Calculated properties

DFT-r2SCAN gives TiZn2Ga [P4/mmm] a density of 7.04 g/cm³, an energy above competing phases of -28 meV/atom, a cohesive energy of 2.99 eV/atom and a states at Fermi level of 0.34 per eV per atom.

r2SCAN+rVV10 predicts that Lu4BiP3 [I4/mmm] has a density of 9.05 g/cm³, an energy above competing phases of 117 meV/atom, a cohesive energy of 5.42 eV/atom and a states at Fermi level of 0.09 per eV per atom.

DFT-HSE06 gives MgZn4Te5 [I-4] a calculated least direct gap of 2.50 eV.

r2SCANh gives MgZn7Sn16O40 [Fmm2] a calculated band gap of 2.67 eV.

DFT-r2SCAN gives Hf4PdCu [P4/mmm] an energy of formation of -0.33 eV/atom.

DFT-r2SCAN predicts that the (101) surface of Ti2CrRh [P4/mmm] has a work function of 3.80 eV.

DFT-r2SCAN predicts that BaNi2Ge (001) [Pmmn] (NSP calculation) has a surface energy of 0.54 J/m2.

DFT-r2SCAN gives RhGe32Si31 (111) [P-43m] a surface energy of 1.37 J/m2.

r2SCAN+rVV10 gives the (321) surface of Sr2AuSb [Fm-3m] a surface energy of 0.74 J/m2.

DFT-r2SCAN gives LiSr2Ge2 [P4/mbm] a density of 3.81 g/cm³, an energy above competing phases of 100 meV/atom, a cohesive energy of 3.12 eV/atom and a states at Fermi level of 0.49 per eV per atom.

DFT-r2SCAN gives the (11-23) surface of Ti6N [R-3] a surface energy of 2.35 J/m2.

HSE06, as a correction to r2SCAN+rVV10 predicts that CuNbO3F (010) [P-1] has an ionisation energy by HSE06 of 7.94 eV and an electron affinity by HSE06 of 4.27 eV.

DFT-r2SCAN gives Zr5Te [C2/m] an energy of formation of -0.25 eV/atom.

the RPA on formation and cohesion (on r2SCAN's orbitals) predicts that Sc3AsTe2 [R-3m] has a cohesive energy by the RPA of 4.58 eV per atom.

DFT-r2SCAN predicts that As2Te2S [R-3m] has an electronic permittivity by r2SCAN of 28.92.

r2SCAN+U gives iron monouranate [Pca21] a shear modulus of 54 GPa and a Young's modulus of 142 GPa.

DFT-r2SCAN predicts that Li11Nb12O36 [P1] has a bulk modulus of 111 GPa.

DFT-r2SCAN gives Fe2Zn5 [P4/mbm] a volume of 13.9 Å³/atom.

DFT-r2SCAN predicts that Cu2Au (151) [Cmcm] has a surface energy of 1.31 J/m2.

r2SCAN+rVV10 gives GaSn6Te8 [R-3] a calculated band gap of 0.00 eV.

r2SCAN+rVV10 predicts that Nb2PtTe6 [C2/m] has a density of 7.74 g/cm³, an energy above competing phases of 38 meV/atom, a cohesive energy of 4.32 eV/atom and a states at Fermi level of 0.21 per eV per atom.

RPBE predicts that the (110) surface of Ti2WIn [Fm-3m] (slab: large) has an adsorption energy of CO by RPBE of -2.176 eV.

DFT-r2SCAN gives W7Mo5 (150) [Cmmm] a surface energy of 3.60 J/m2.

r2SCAN+rVV10 gives ZrCu [P21/m] a bulk modulus of 128 GPa. In the lab, ZrCu (amorphous) shows a bulk modulus of 101.2 GPa (metallic glass).